Q: What does HSE06+D3 give for InAlSe₃ (space group Cmc2₁, #36) ((010) plane strained biaxially by +1.5%)?
A: The volume is 26.3 Å³/atom.

Task: estimate the PBEsol result for MgPb₃Sn₂S₆ (space group P3m1, #156) ((0001) plane strained biaxially by -0.5%).
Answer: volume 23.6 Å³/atom